DFT results

clinopyroxene ZnSiO3 [C2/c, no. 15] / r2SCAN with HSE06 band edges (remark: only lower bounds) / n-type Fermi-level limit below the conduction band edge: 0.71 eV
TiO2, Ge migration by the interstitial mechanism, anatase, charge +4 / RPA+ on r2SCAN's orbitals (remark: this method missed its lab check) / ΔEm for three-dimensional migration: 1.35 eV
BaSi2O2N2 [Pbcn], (100) surface, ending in half a plane of Ba over O, from the bulk band edges / HSE06 hybrid DFT / electron affinity: -1.27 eV
NaTl-type LiGa, Li_i migration, path: the easiest / r2SCAN on a learned potential's paths / Em: 0.02 eV
(302) TaO2 surface [Pbca, no. 61], terminated by 0.125 O (out of TaO2) over a half-occupied layer of TaO2, TaO1.875 (out of TaO2) and TaO2 / r2SCAN meta-GGA / outward relaxation of surface O atoms relative to the slab center: -0.40 Å
monoclinic HfO2, N–Lu defect pair (N_O–Lu_Hf) / r2SCAN meta-GGA (remark: the host may rearrange around Lu_Hf–N_O(+5); Lu_Hf–N_O(+5) may not be converged; the host may rearrange around Lu_Hf–N_O(+4)) / transition level (+5/+4) above Ev: -0.54 eV
chalcopyrite ZnSiAs2 [I-42d, no. 122], interstitial Si (Si_i) / r2SCAN with HSE06 band edges / zero-phonon line (ZPL) for hole capture at q = +1: 0.91 eV / dFC (hole capture, initial charge state +1): 0.20 eV / average phonon energy for hole capture in charge state +1: 26 meV / lower limit of the Huang-Rhys parameter for hole capture at q = +1: 7.9 / classical hole capture barrier from the configuration coordinate diagram (initial charge +1): 0.61 eV / emission peak energy for radiative hole capture in charge state +1: 0.71 eV
(11-1) KDy(CO3)2 surface [C2/c, no. 15], terminated by O (out of CO2) over CO (out of CO2) and K, from the bulk band edges / HSE06 hybrid DFT (remark: 4f levels left out) / electron affinity: 1.48 eV
wurtzite GaN, vacancy–Ge defect pair (V_N–Ge_Ga) / r2SCAN meta-GGA / pairing energy (positive means attraction) for Ge_Ga^• + V_N^• → (Ge_Ga-V_N)^••: -0.50 eV / pairing energy (positive means attraction) for Ge_Ga^• + V_N^× → (Ge_Ga-V_N)^•: 0.38 eV / pairing energy (positive means attraction) for Ge_Ga^• + V_N′ → (Ge_Ga-V_N)^×: 1.08 eV
ordered Ga0.25Al0.75N [P-43m, no. 215], interstitial N (N_i) / r2SCAN with HSE06 band edges (remark: further charges may be stable) / acceptor level (0/-1) above Ev: 3.34 eV / acceptor level (0/-1) below Ec: 1.29 eV
YPS4 [I4_1/acd, no. 142], interstitial Li (Li_i), in the growth that favours it most / r2SCAN with HSE06 band edges (remark: further charges may be stable) / E_form at the VBM (q = +1): -1.09 eV
InVI4 [C2/m, no. 12] / r2SCAN+U+rVV10 / mean atomic volume: 35.6 A^3/atom
Sb2SeS2 [Pnma], Se vacancy, in the growth that favours it most / r2SCAN+rVV10 with HSE06 band edges (remark: further charges may be stable; By its imaginary polar vibration the perfect crystal would distort at 0 K, and these numbers are for the undistorted form) / E_form at the VBM (q = +2): 0.59 eV / E_form at the VBM (q = +1): 0.91 eV / E_form at the VBM (q = 0): 0.93 eV
Mg2HgTe3 [Cc, no. 9], Mg monovacancy (V_Mg), site 4a at 0.0 0.25 0.5 / HSE06 hybrid DFT (remark: further charges may be stable) / transition level (+2/0) above Ev: 0.62 eV / transition level (+2/0) below Ec: 1.46 eV / transition level (0/-2) above Ev: 0.75 eV / transition level (0/-2) below Ec: 1.32 eV
AlCl3 [C2/m], (001) surface, ending in 3 Cl over 2 Al / r2SCAN+rVV10 / energy per unit area to cleave the crystal: 13.1 meV/Å^2 / isotropic surface stress f (tensile positive): 0.0 N/m
(010) Y3WB7 surface [Cmcm, no. 63], terminated by 2 B over Y / r2SCAN meta-GGA / E_vac − EF: 3.24 eV